## V2Pd (P4/nmm)
PET-OMat-S (machine-learned potential) results
softest optical mode frequency at q = 0 (negative if unstable): 82.54 cm^-1

## 2H-tungsten diselenide, +2.25% shear strain between [1-100] and [11-20]
GFN1-xTB (tight binding) results
softest optical mode frequency at q = 0 (negative if unstable): 22.50 cm^-1